Calculated properties

LAK on r2SCAN geometries gives an O atom (bonded to 4 In; 3.27 Å from the defect) at an O vacancy holding one H (charge -1; as H on metal; the missing O was bonded to 4 In; nearest metals In at 1.5 Å, In at 2.1 Å, In at 2.2 Å, In at 2.5 Å and Zn at 3.7 Å) in In-Ga-Zn oxide (amorphous, 5:1:6 metal atomic ratio) (remark: such values missed their lab check; a learned potential made the glass; it may ionize in a larger cell; metals trap two of the electrons, and in HSE06 such forms are almost never as stable as charge +1) an electric quadrupole coupling constant C_Q of the O-17 nucleus of 2.06 MHz.

HSE06 on r2SCAN geometries gives an O atom (bonded to 3 In and 1 Zn; 2.96 Å from the defect) at an O vacancy with one H 4.6 Å away (charge +1; as H on metal; the missing O was bonded to 1 In and 3 Zn; the metals nearest to the vacant site are Zn at 1.9 Å, Zn at 2.3 Å, In at 2.6 Å, Zn at 2.9 Å and Ga at 3.2 Å) in amorphous InGaZnO₄ cooled from the melt at 270 K/ps (remark: such values missed their lab check; a learned potential made the glass; includes a lasting rearrangement of the glass) an electric quadrupole coupling constant C_Q of the O-17 nucleus of -2.23 MHz.

HSE06 on r2SCAN geometries gives an O atom (bonded to 2 In and 1 Zn; 2.88 Å from the defect) at an O vacancy holding one H (charge +1; as H on metal; the missing O was bonded to 3 In and 1 Zn; nearest metals In at 2.2 Å, In at 2.3 Å, Zn at 2.7 Å, In at 2.7 Å and Zn at 3.6 Å) in In-Ga-Zn oxide (amorphous, 10:1:1 metal atomic ratio) (remark: such values missed their lab check; a learned potential made the glass) an electric quadrupole coupling constant C_Q of the O-17 nucleus of -6.21 MHz.

LAK on r2SCAN geometries predicts that an O atom (bonded to 3 Ga at 1.83 to 1.91 Å) in In-Ga-Zn oxide (amorphous, 1:2:1 metal atomic ratio) (non-defective cell, melt-quench realization 7) (remark: such values missed their lab check; a learned potential made the glass) has an electric quadrupole coupling constant C_Q of the O-17 nucleus of 5.38 MHz.

HSE06 on r2SCAN geometries predicts that an O atom (bonded to 3 In and 1 Zn; 2.57 Å from the defect) at an O vacancy holding one H (charge -1; as H on metal; the missing O was bonded to 2 In and 2 Zn; nearest metals Zn at 1.8 Å, Zn at 1.9 Å, In at 2.1 Å, In at 2.6 Å and Zn at 3.7 Å) in In-Ga-Zn oxide (amorphous, 3:1:1 metal atomic ratio) (remark: such values missed their lab check; a learned potential made the glass; it may ionize in a larger cell; metals trap two of the electrons, and in HSE06 such forms are almost never as stable as charge +1) has an electric quadrupole coupling constant C_Q of the O-17 nucleus of 2.24 MHz.

r2SCAN gives an O atom (bonded to 2 Ga and 2 Zn; to 1 Ga and 3 Zn without the defect; 3.64 Å from the defect) at an O vacancy (charge 0; the missing O was bonded to 1 Ga and 3 Zn; nearest metals Zn at 1.4 Å, Zn at 1.8 Å, Zn at 1.8 Å, Ga at 3.2 Å and Zn at 3.2 Å) in amorphous gallium zinc oxide with an atomic Ga:Zn ratio of 1:2 (remark: such values missed their lab check; a learned potential made the glass; includes a lasting rearrangement of the glass) an electric quadrupole coupling constant C_Q of the O-17 nucleus of 3.19 MHz and a η (EFG) of 0.88.

LAK on r2SCAN geometries predicts that an O atom (bonded to 2 In, 1 Ga and 1 Zn at 1.92 to 2.33 Å) in In-Ga-Zn oxide (amorphous, 2:1:3 metal atomic ratio) (non-defective cell, melt-quench realization 7) (remark: such values missed their lab check; a learned potential made the glass) has an electric quadrupole coupling constant C_Q of the O-17 nucleus of 2.99 MHz.

HSE06 on r2SCAN geometries gives an O atom (bonded to 3 Ga; 2.88 Å from the defect) at an O vacancy holding two H (charge 0; as two H on metals; the missing O was bonded to 2 Ga and 1 Zn; nearest metals Ga at 1.7 Å, Zn at 1.8 Å, Ga at 2.1 Å, Ga at 3.0 Å and Ga at 3.3 Å) in amorphous gallium zinc oxide with an atomic Ga:Zn ratio of 2:1 (remark: such values missed their lab check; a learned potential made the glass) an electric quadrupole coupling constant C_Q of the O-17 nucleus of 4.32 MHz.

LAK on r2SCAN geometries gives an O atom (bonded to 3 Ga; 3.05 Å from the defect) at an O vacancy with one H 2.6 Å away (charge -1; as H on metal; the missing O was bonded to 2 In and 1 Ga; the metals nearest to the vacant site are Ga at 1.6 Å, In at 1.9 Å, In at 2.0 Å, Ga at 3.6 Å and In at 3.7 Å) in amorphous In-Ga oxide (In:Ga = 1:1) (remark: such values missed their lab check; a learned potential made the glass; metals trap two of the electrons, and in HSE06 such forms are almost never as stable as charge +1) an electric quadrupole coupling constant C_Q of the O-17 nucleus of 6.14 MHz.

r2SCAN with semicore states predicts that an O atom (bonded to 1 In, 2 Ga and 1 Zn at 1.85 to 2.29 Å) in In-Ga-Zn oxide (amorphous, 2:1:1 metal atomic ratio) (non-defective cell, melt-quench realization 8) (remark: such values missed their lab check; a learned potential made the glass) has an electric quadrupole coupling constant C_Q of the O-17 nucleus of -3.10 MHz.

r2SCAN predicts that an O atom (bonded to 4 In; 3.72 Å from the defect) at an O vacancy (charge +2; the missing O was bonded to 3 In and 1 Zn; nearest metals Zn at 2.0 Å, In at 2.4 Å, In at 2.5 Å, In at 2.6 Å and In at 3.3 Å) in amorphous In-Zn oxide (In:Zn = 2:1) (remark: such values missed their lab check; a learned potential made the glass) has an electric quadrupole coupling constant C_Q of the O-17 nucleus of -3.28 MHz and a η (EFG) of 0.74.

r2SCAN predicts that an O atom (neighbours Ga at 1.87 Å (which has 4 O), Zn at 1.95 Å (4 O), In at 2.07 Å (4 O); 3.2 Å from the defect) at an O vacancy (charge +2; the missing O was bonded to 1 In and 2 Ga; nearest metals In at 1.9 Å, Ga at 2.2 Å, Ga at 2.7 Å, Ga at 3.4 Å and Ga at 3.5 Å) in In-Ga-Zn oxide (amorphous, 3:2:1 metal atomic ratio) (remark: such values missed their lab check; a learned potential made the glass; includes a lasting rearrangement of the glass; the sign means little, as η is near 1) has an electric quadrupole coupling constant C_Q of the O-17 nucleus of 4.19 MHz and a η (EFG) of 0.97.

r2SCAN with semicore states predicts that an O atom (bonded to 3 Ga at 1.79 to 2.19 Å) in amorphous Ga₂O₃ (a-Ga₂O₃) (non-defective cell, melt-quench realization 7) (remark: such values missed their lab check; a learned potential made the glass; the sign means little, as η is near 1) has an electric quadrupole coupling constant C_Q of the O-17 nucleus of 4.31 MHz.

r2SCAN with semicore states gives an O atom (bonded to 4 In at 2.13 to 2.45 Å) in amorphous indium gallium oxide with an atomic In:Ga ratio of 2:1 (non-defective cell, melt-quench realization 7) (remark: such values missed their lab check; a learned potential made the glass) an electric quadrupole coupling constant C_Q of the O-17 nucleus of 1.53 MHz.

r2SCAN with semicore states predicts that an O atom (bonded to 4 Zn at 1.94 to 1.99 Å) in amorphous In-Zn oxide (In:Zn = 1:2) (defect-free, quenched sample 5) (remark: such values missed their lab check; a learned potential made the glass) has an electric quadrupole coupling constant C_Q of the O-17 nucleus of 1.67 MHz.

LAK on r2SCAN geometries predicts that an O atom (bonded to 3 Ga at 1.88 to 1.98 Å) in amorphous indium gallium oxide with an atomic In:Ga ratio of 1:5 (non-defective cell, melt-quench realization 6) (remark: such values missed their lab check; a learned potential made the glass) has an electric quadrupole coupling constant C_Q of the O-17 nucleus of 6.23 MHz.

LAK on r2SCAN geometries predicts that an O atom (bonded to 1 Ga and 3 Zn; 3.15 Å from the defect) at interstitial H (charge +1; as a hydroxyl; nearest metals Zn at 2.3 Å, Zn at 2.4 Å, Zn at 2.4 Å, Ga at 2.6 Å and Zn at 3.1 Å) in amorphous gallium zinc oxide with an atomic Ga:Zn ratio of 1:5 (remark: such values missed their lab check; a learned potential made the glass; includes a lasting rearrangement of the glass) has an electric quadrupole coupling constant C_Q of the O-17 nucleus of 3.45 MHz.

LAK on r2SCAN geometries predicts that an O atom (bonded to 3 In and 1 Zn; 2.56 Å from the defect) at interstitial H (charge +1; as a hydroxyl; nearest metals Zn at 2.4 Å, In at 2.5 Å, Zn at 2.7 Å, In at 2.8 Å and Ga at 2.8 Å) in amorphous In-Ga-Zn oxide (In:Ga:Zn = 3:1:2) (remark: such values missed their lab check; a learned potential made the glass) has an electric quadrupole coupling constant C_Q of the O-17 nucleus of -1.96 MHz.

LAK on r2SCAN geometries gives an O atom (bonded to 4 In; 3.28 Å from the defect) at an O vacancy (charge 0; the missing O was bonded to 2 In and 2 Ga; nearest metals Ga at 1.5 Å, In at 1.8 Å, In at 2.2 Å, Ga at 2.5 Å and Ga at 3.7 Å) in amorphous In-Ga oxide (In:Ga = 1:2) (remark: such values missed their lab check; a learned potential made the glass) an electric quadrupole coupling constant C_Q of the O-17 nucleus of -2.91 MHz.

HSE06 on r2SCAN geometries predicts that an O atom (bonded to 2 In and 2 Zn; 2.71 Å from the defect) at an O vacancy holding two H (charge +2; as one H on metal and a hydroxyl; the missing O was bonded to 2 In, 1 Ga and 1 Zn; nearest metals In at 2.2 Å, Zn at 2.2 Å, In at 2.3 Å, Ga at 2.3 Å and In at 3.4 Å) in amorphous In-Ga-Zn oxide (In:Ga:Zn = 5:1:3) (remark: such values missed their lab check; a learned potential made the glass) has an electric quadrupole coupling constant C_Q of the O-17 nucleus of -2.73 MHz.

r2SCAN gives an O atom (bonded to 3 In and 1 Zn; 2.88 Å from the defect) at an O vacancy holding one H (charge -1; as H on metal; the missing O was bonded to 3 In and 1 Ga; nearest metals Ga at 1.8 Å, In at 2.2 Å, In at 2.4 Å, In at 2.5 Å and Ga at 3.4 Å) in In-Ga-Zn oxide (amorphous, 2:1:2 metal atomic ratio) (remark: such values missed their lab check; a learned potential made the glass; it may ionize in a larger cell; metals trap two of the electrons, and in HSE06 such forms are almost never as stable as charge +1) an electric quadrupole coupling constant C_Q of the O-17 nucleus of 3.25 MHz and a η (EFG) of 0.22.

LAK on r2SCAN geometries predicts that an O atom (bonded to 3 In and 1 Zn at 1.89 to 2.23 Å) in amorphous indium zinc oxide with an atomic In:Zn ratio of 1:1 (non-defective cell, melt-quench realization 5) (remark: such values missed their lab check; a learned potential made the glass) has an electric quadrupole coupling constant C_Q of the O-17 nucleus of -2.20 MHz.

r2SCAN with semicore states gives an O atom (bonded to 2 Ga and 2 Zn at 1.83 to 2.33 Å) in amorphous gallium zinc oxide with an atomic Ga:Zn ratio of 1:1 (non-defective cell, melt-quench realization 6) (remark: such values missed their lab check; a learned potential made the glass; the sign means little, as η is near 1) an electric quadrupole coupling constant C_Q of the O-17 nucleus of 2.96 MHz.

LAK on r2SCAN geometries gives an O atom (bonded to 1 In, 2 Ga and 1 Zn at 1.84 to 2.40 Å) in amorphous In-Ga-Zn oxide (In:Ga:Zn = 1:3:6) (defect-free, quenched sample 8) (remark: such values missed their lab check; a learned potential made the glass; the sign means little, as η is near 1) an electric quadrupole coupling constant C_Q of the O-17 nucleus of -3.76 MHz.

r2SCAN gives an O atom (bonded to 2 In and 2 Zn; 3.33 Å from the defect) at interstitial H (charge +1; as a hydroxyl; nearest metals Zn at 2.4 Å, Zn at 2.4 Å, Zn at 2.6 Å, Zn at 2.6 Å and In at 2.6 Å) in amorphous indium zinc oxide with an atomic In:Zn ratio of 1:3 (remark: such values missed their lab check; a learned potential made the glass) an electric quadrupole coupling constant C_Q of the O-17 nucleus of 2.40 MHz and a η (EFG) of 0.59.

LAK on r2SCAN geometries predicts that an O atom (bonded to 3 In and 1 Zn at 2.02 to 2.30 Å) in amorphous indium zinc oxide with an atomic In:Zn ratio of 5:1 (non-defective cell, melt-quench realization 5) (remark: such values missed their lab check; a learned potential made the glass) has an electric quadrupole coupling constant C_Q of the O-17 nucleus of -2.22 MHz.

HSE06 on r2SCAN geometries gives an O atom (bonded to 1 In, 1 Ga and 1 Zn; 3.00 Å from the defect) at an O vacancy holding one H (charge +1; as H on metal; the missing O was bonded to 1 In, 1 Ga and 2 Zn; nearest metals Ga at 1.8 Å, Zn at 2.0 Å, In at 2.5 Å, Zn at 2.6 Å and Ga at 3.2 Å) in In-Ga-Zn oxide (amorphous, 1:1:4 metal atomic ratio) (remark: such values missed their lab check; a learned potential made the glass; the sign means little, as η is near 1) an electric quadrupole coupling constant C_Q of the O-17 nucleus of 4.82 MHz.

HSE06 on r2SCAN geometries gives an O atom (bonded to 1 In, 2 Ga and 1 Zn; 3.94 Å from the defect) at interstitial H (charge -1; as a hydroxyl; nearest metals Ga at 2.3 Å, Ga at 2.5 Å, Ga at 2.5 Å, Ga at 2.6 Å and Ga at 2.7 Å) in In-Ga-Zn oxide (amorphous, 1:4:1 metal atomic ratio) (remark: such values missed their lab check; a learned potential made the glass; it may ionize in a larger cell; metals trap two of the electrons, and in HSE06 such forms are almost never as stable as charge +1) an electric quadrupole coupling constant C_Q of the O-17 nucleus of -5.08 MHz.

LAK on r2SCAN geometries gives an O atom (bonded to 3 In and 2 Zn at 2.05 to 2.61 Å) in In-Ga-Zn oxide (amorphous, 4:1:1 metal atomic ratio) (non-defective cell, melt-quench realization 5) (remark: such values missed their lab check; a learned potential made the glass) an electric quadrupole coupling constant C_Q of the O-17 nucleus of -1.79 MHz.

HSE06 on r2SCAN geometries gives an O atom (neighbours Zn at 1.91 Å (which has 4 O), In at 2.09 Å (5 O), In at 2.11 Å (5 O); 2.46 Å from the defect) at an O vacancy (charge 0; the missing O was bonded to 2 In and 1 Ga; nearest metals Ga at 1.5 Å, In at 1.7 Å, In at 2.5 Å, Ga at 2.8 Å and Zn at 3.1 Å) in amorphous In-Ga-Zn oxide (In:Ga:Zn = 2:3:1) (remark: such values missed their lab check; a learned potential made the glass) an electric quadrupole coupling constant C_Q of the O-17 nucleus of 5.23 MHz and a η (EFG) of 0.47.

r2SCAN gives an O atom (bonded to 1 In and 3 Zn; 3.37 Å from the defect) at interstitial H (charge -1; as a hydroxyl; nearest metals Zn at 2.5 Å, Zn at 2.5 Å, Zn at 2.5 Å, Zn at 2.6 Å and Zn at 3.1 Å) in amorphous indium zinc oxide with an atomic In:Zn ratio of 1:5 (remark: such values missed their lab check; a learned potential made the glass; it may ionize in a larger cell; metals trap two of the electrons, and in HSE06 such forms are almost never as stable as charge +1) an electric quadrupole coupling constant C_Q of the O-17 nucleus of -2.66 MHz and a η (EFG) of 0.35.